Simulation summary

Compound, System, Functional, Remark, ⁷³Ge isotropic HF parameter a [MHz], ⁷³Ge dipolar hyperfine constant T (A∥ = a_iso + 2T) [MHz]
germanium-I, "monovacancy complexed with H at an interstitial site, at the measured lattice, charge -2, spin 1/2, about Cs symmetry, nucleus: Ge with 4 Ge at 2.45 to 2.49 Å, 4.31 Å from the atom with the most spin, mean of 2 alike", DD-PBE0 on HSE06 geometries, probably depends on the cell's size; sensitive to the k-mesh; the isotropic part lacks core polarization, -7.33, -1.95